{"compound": "Zn6VO4(PO4)3", "space_group": "P1", "method": "DFT-r2SCAN", "elastic constant (C24) [GPa]": 9.8, "elastic constant (C25) [GPa]": -2.2, "elastic constant (C26) [GPa]": 1.0, "elastic constant (C34) [GPa]": -1.0, "elastic constant (C35) [GPa]": -1.1, "elastic constant (C36) [GPa]": -0.4}
{"compound": "Ca2TiTaO6", "space_group": "C2/m", "method": "r2SCAN+U", "elastic constant (C46) [GPa]": -22.6}
{"compound": "manganese selenide (MnSe)", "space_group": "P4/nmm", "method": "r2SCAN+rVV10", "elastic constant (C11) [GPa]": 57.8, "elastic constant (C12) [GPa]": 25.6, "elastic constant (C13) [GPa]": 17.9, "elastic constant (C33) [GPa]": 19.7, "elastic constant (C44) [GPa]": 15.2, "elastic constant (C66) [GPa]": 33.5}
{"compound": "TaZn8", "space_group": "I4/mmm", "method": "DFT-r2SCAN", "elastic constant (C11) [GPa]": 178, "elastic constant (C12) [GPa]": 82.5, "elastic constant (C13) [GPa]": 84.1, "elastic constant (C33) [GPa]": 168, "elastic constant (C44) [GPa]": 60.9, "elastic constant (C66) [GPa]": 35.1}
{"compound": "AgCr(PO4)2", "space_group": "P-1", "method": "r2SCAN+U", "elastic constant (C45) [GPa]": -7.0, "elastic constant (C46) [GPa]": -14.1, "elastic constant (C56) [GPa]": 5.8}
{"compound": "Ti2As", "space_group": "I4/mmm", "method": "DFT-r2SCAN", "elastic constant (C11) [GPa]": 202, "elastic constant (C12) [GPa]": 117, "elastic constant (C13) [GPa]": 95.3, "elastic constant (C33) [GPa]": 281, "elastic constant (C44) [GPa]": 56.2, "elastic constant (C66) [GPa]": 112}
{"compound": "FeAlO(PO4)", "space_group": "P21/c", "method": "r2SCAN+U", "elastic constant (C46) [GPa]": 9.4}
{"compound": "C15 YIr2", "space_group": "Fd-3m", "method": "DFT-r2SCAN", "elastic constant (C11) [GPa]": 309, "elastic constant (C12) [GPa]": 166, "elastic constant (C44) [GPa]": 108}
{"compound": "Au3Zn4", "space_group": "Immm", "method": "DFT-r2SCAN", "elastic constant (C44) [GPa]": 46.7, "elastic constant (C55) [GPa]": 41.9, "elastic constant (C66) [GPa]": 32.7}
{"compound": "Ba8RhPd3", "space_group": "C222", "method": "DFT-r2SCAN", "elastic constant (C44) [GPa]": 7.7, "elastic constant (C55) [GPa]": 8.1, "elastic constant (C66) [GPa]": 7.2}
{"compound": "Ca2GaGeP", "space_group": "P21/m", "method": "r2SCAN+rVV10", "elastic constant (C11) [GPa]": 75.5, "elastic constant (C12) [GPa]": 25.7, "elastic constant (C13) [GPa]": 25.5, "elastic constant (C22) [GPa]": 127, "elastic constant (C23) [GPa]": 20.1, "elastic constant (C33) [GPa]": 66.6}
{"compound": "ZnGe(PO4)2", "space_group": "C2/m", "method": "DFT-r2SCAN", "elastic constant (C46) [GPa]": 16.2}
{"compound": "MnCr2O8", "space_group": "P-3", "method": "r2SCAN+U+rVV10", "elastic constant (C15) [GPa]": -1.8}
{"compound": "Cs4KLiFe2F12", "space_group": "R-3m", "method": "r2SCAN+U", "elastic constant (C11) [GPa]": 55.2, "elastic constant (C12) [GPa]": 23.3, "elastic constant (C13) [GPa]": 23.7, "elastic constant (C33) [GPa]": 62.6, "elastic constant (C44) [GPa]": 14.4, "elastic constant (C14) [GPa]": -1.5}
{"compound": "Zr2AgZn", "space_group": "P4/mmm", "method": "DFT-r2SCAN", "elastic constant (C11) [GPa]": 123, "elastic constant (C12) [GPa]": 93.8, "elastic constant (C13) [GPa]": 104, "elastic constant (C33) [GPa]": 136, "elastic constant (C44) [GPa]": 58.3, "elastic constant (C66) [GPa]": 46.7}
{"compound": "LaCuZnSi2", "space_group": "I-4m2", "method": "DFT-r2SCAN", "elastic constant (C11) [GPa]": 185, "elastic constant (C12) [GPa]": 44.9, "elastic constant (C13) [GPa]": 70.5, "elastic constant (C33) [GPa]": 171, "elastic constant (C44) [GPa]": 70.5, "elastic constant (C66) [GPa]": 58.0}